Simulation summary

| crystal | symmetry | theory | γ$_{surf}$ [J m⁻²] |
|---|---|---|---|
| tetragonal TiRh$_{2}$Cu (100) surface | No. 123 | r²SCAN | 2.30 |